We ran DFT-PBEsol on the (11-20) Ga2NAs surface [R3m] (thickness t = 7.1 Å) and found that its surface energy γ is 0.28 J/m2.

When a neutral S-site vacancy in thiogallate-type cadmium aluminum sulfide (35-atom supercell, referenced to the pure elements) is calculated with DFT-PBE (remark: doubtful: it includes the strain energy of another functional's geometry), the formation energy is 2.98 eV.

We ran DFT-PBE on the (001) bronze-phase titanium(IV) oxide surface (thickness t = 12.7 Å) and found that its calculated smallest valence-to-conduction band gap at the same k-point is 2.793 eV. Measurements on bulk TiO2 (anatase, I41/amd) find a smallest direct gap of 3.5 eV.

We ran DFT-PBE on Hf replacing Zr in ZrTiMoSi6 [P2] (site fraction 1/4) and found that its electronic density of states near the Fermi level (within about 0.4 eV) is 0.293 states/eV per atom.